{"formula": "shorted FeCAP made of (001)-oriented Pca21 Hf0.5Zr0.5O2 and W(110) electrodes", "case": "8 cation planes thick, ordered alloy, bcc W strained to fit the film, abrupt single-domain model, polarization counted from cubic fluorite, with 1/6 O removed for each outermost cation at its top interface, polarized away from the top interface", "xc": "TASK on r2SCAN+rVV10 geometries", "remark": "not checked against measurements", "internal electric field along the film normal (positive along the polarization) [MV/cm]": 3.3}